B2 ScMg in Pm-3m | r²SCAN | energy of formation: -0.04 eV per atom
cubic (3C) AlGa3N4 layer with a thickness of 20 µm and a doping density of 9 × 10¹⁵ cm⁻³ | PBE bands corrected to HSE06 with PBE electron-phonon scattering, in energy-diffusion and device equations | breakdown voltage: 1590 V | peak field at breakdown: 2.38 MV/cm
Gd2GeCl2 in P-3m1 | r²SCAN+rVV10 | exfoliation energy: 13.6 meV/Å² | exfoliation energy without the dispersion term: 2.4 meV/Å²
trigonal IrLiTe2 in No. 164 | r²SCAN | theoretical least direct gap: 0.70 eV
Li2SrO2 in P-3m1 | evGW0 | theoretical band gap: 7.20 eV
ScMg2 in P63/mmc | r²SCAN | volume: 23.3 Å³ per atom
cubic AsBa2O6Y in No. 225 | r²SCAN | energy of formation: -2.84 eV per atom
NdIr2Si2 in I4/mmm | r²SCAN | density: 11.39 g/cm³ | energy above competing phases: -104 meV/atom | states at Fermi level: 0.40 per eV per atom